Simulation summary

LDA run on CrTa4NbGe6 [P2/m] finished: magnetic moment = 0.2 μB per atom
r2SCAN run on Ba2ZrGeO6 [I4/mmm] finished: volume = 13 Å³ per atom